Calculated properties

cubic sodium palladium oxide (NaPd7O12) (Im-3); DFT (r2SCAN); largest atom-resolved magnetic moment: 0.18 μ_B; volume magnetization μ_0M: 0.00 T; Fermi-level spin polarization magnitude: 0.00 %; FM stabilisation energy against the most favourable competing order: -5 meV per magnetic atom
tetragonal InKGe4Se10 (I-4); r2SCAN+rVV10; shear modulus: 5 GPa; Young's modulus: 13 GPa
rhombohedral zirconium thallium carbide (Zr3Tl2C2) (R-3m), (0001) face; DFT (r2SCAN); workfunction: 4.34 eV
orthorhombic magnesium zinc sulfide (MgZn4S5) (Pmn2_1); DFT (r2SCAN); density: 3.83 g/cm3; decomposition energy ΔE_d (compound minus competing phases): 26 meV/atom; cohesive energy E_c: 3.33 eV per atom
Ba2IrO4 (I4/mmm), (001) surface; DFT (r2SCAN); E_ad (intact H2, r2SCAN): -0.10 eV
TaNi2Pt (Pmn21), neutral Ni vacancy, Ni-rich; DFT (r2SCAN); E_form: 1.27 eV
monoclinic lutetium scandium aluminum boride (LuScAl19B42) (Pm); DFT (r2SCAN); density: 3.61 g/cm3; cohesive energy E_c: 5.46 eV per atom; electronic density of states at the Fermi level N(E_F): 0.134 per eV per atom
rhombohedral disilicon dinitride oxide (R-3m); hybrid DFT (HSE06); calculated smallest direct gap: 5.51 eV
orthorhombic potassium mercury indium sulfide (KHg2InS4) (I222); DFT (r2SCAN); ΔH_f: -0.70 eV per atom
tetragonal niobium manganese cobalt boride (Nb2MnCo5B2) (P4/mbm); DFT (r2SCAN); magnetization M: 0.79 μ_B/atom
Ir3Zn (P63/mmc); DFT (r2SCAN); average volume per atom: 14.1 Å³/atom
ThPaC2 (R-3m); r2SCAN+rVV10; ΔH_f: -0.52 eV per atom
triclinic LiSiSe2 (P-1); DFT (r2SCAN); decomposition energy ΔE_d (compound minus competing phases): 11 meV/atom
orthorhombic vanadium manganese silicide (V2MnSi6) (C222), (201) face; DFT (r2SCAN); workfunction: 4.43 eV
trigonal Ti2Li2Ge2O9 (P-3c1); DFT (r2SCAN); K_0: 122 GPa
In2Ge2O7 (P21/c); G0W0 from r2SCAN; calculated G₀W₀ gap: 4.46 eV [lab value: In2Ge2O7 (C2/m): band gap 4.43 eV]
orthorhombic intermetallic Mn5Rh4Au4Sn (Cmmm); DFT (r2SCAN); ΔH_f: -0.42 eV per atom
rhombohedral cobalt silicide (Co7Si18) (R-3m), (0001) face; RPBE; DFT-RPBE adsorption energy E_ads of H: -0.41 eV; DFT-RPBE adsorption energy E_ads of S: -0.25 eV; RPBE adsorption energy of H relative to that of S: -0.16 eV
C49 HfSi2 (Cmcm); DFT (r2SCAN); density: 8.02 g/cm3; decomposition energy ΔE_d (compound minus competing phases): 10 meV/atom; cohesive energy E_c: 5.79 eV per atom; electronic density of states at the Fermi level N(E_F): 0.21 per eV per atom [lab value: density 8.03 g/cm³ (theoretical density)]
trigonal yttrium oxide (Y4O) (P-3m1); DFT (r2SCAN) (remark: the magnetic order is undecided); largest atom-resolved magnetic moment: 0.36 μ_B; volume magnetization μ_0M: 0.05 T; Fermi-level spin polarization magnitude: 46 %; FM stabilisation energy against the most favourable competing order: -3 meV per magnetic atom
triclinic Pa2GeO6 (P-1); DFT (r2SCAN); shear modulus: 47 GPa; Young's modulus: 122 GPa
orthorhombic Sn2NaI4Br (Cmcm); DFT (r2SCAN); calculated E_g: 1.46 eV
monoclinic scandium iridium molybdenum oxide (ScIrMo2O8) (C2/m); r2SCAN+U; calculated smallest direct gap: 0.22 eV
orthorhombic NbHf4C4N (Imm2); DFT (r2SCAN); ΔH_f: -1.21 eV per atom
tetragonal copper zinc silicon selenide (P-42m); SCAN; average volume per atom: 20.9 Å³/atom
monoclinic intermetallic YSc2Cu6Al3 (C2/m); DFT (r2SCAN); ΔH_f: -0.40 eV per atom
hexagonal intermetallic YScAl (P6_3/mmc); DFT (r2SCAN) (remark: the magnetic order is undecided); magnetization M: 0.20 μ_B/atom
triclinic SrRuO5 (P-1); r2SCAN+U; ΔH_f: -1.44 eV per atom
TaNb2Sn (P4/nmm); r2SCAN+rVV10; average volume per atom: 18.9 Å³/atom
trigonal Si2S3 (P-31m); hybrid DFT (HSE06); calculated smallest direct gap: 3.58 eV
LaCo2Al3 (P6/mmm); DFT (r2SCAN); average volume per atom: 17.1 Å³/atom
monoclinic Cd2P3Cl (C2/c); r2SCAN+rVV10; ΔH_f: -0.50 eV per atom